Calculated properties

| Crystal | Space group | System | Method | Surface energy [J m-2] |
|---|---|---|---|---|
| AuInO2 | P63/mmc | (21-30) surface | r2SCAN | 1.0 |
| Mn3Co4Al | I4/mmm | (110) surface plane | r2SCAN | 2.2 |